DFT results

ScNi5 on AlN(0001) by r2SCAN meta-GGA → interface energy 1.43 J/m²
film of Nb3Te4(10-10) on Cu6Sn5(001) by r²SCAN+rVV10 → work of separation 1.28 J/m², shortest distance across 2.56 Å, contact potential -0.82 eV
Cu/HfO2 interface by r2SCAN meta-GGA (remark: a learned potential made the glass; this method failed a lab check: effective work function on HfO₂) → effective work function 4.054 eV
film of Bi2O2S(021) on K2PdCl4(100) by r²SCAN+rVV10 → work of separation 0.34 J/m², shortest distance across 2.59 Å, interface dipole 1.03 eV